First-principles data

According to r²SCAN, the (001) surface of Ag2Te4O11 (space group P-1) (ending in half a plane of Te over Ag) has a computed Eg,surf of 1.86 eV.

At the r²SCAN level, the (100) facet of orthorhombic silver indium sulfide (AgInS2 termination above AgInS2 and AgInS2) shows a computed Eg,surf of 0.76 eV.

At the r²SCAN level, the (11-20) facet of Sr4SnO6 (space group R-3c) (2 Sr termination above 2 O) shows a computed Eg,surf of 3.18 eV.

At the r²SCAN+U level, the (110) surface of NiO (space group Fm-3m) (ending in NiO over NiO) shows a computed Eg,surf of 1.51 eV.

At the r²SCAN level, the (11-20) facet of Rb2PdC2 (space group P-3m1) (Rb2PdC2 termination above Rb2PdC2) shows a computed Eg,surf of 1.26 eV.

At the r²SCAN+U level, the (110) facet of Sr2CoTaO6 (space group Fm-3m) (a half layer of O termination above Sr2CoTaO2) shows a computed Eg,surf of 1.44 eV.

At the r²SCAN level, the (110) facet of β-tin tetraborate (O termination above Sn) shows a computed Eg,surf of 3.73 eV.

At the r²SCAN level, the (001) surface of α-Cu2P2O7 (space group C2/c) (ending in Cu over 2 O) shows a computed Eg,surf of 1.40 eV.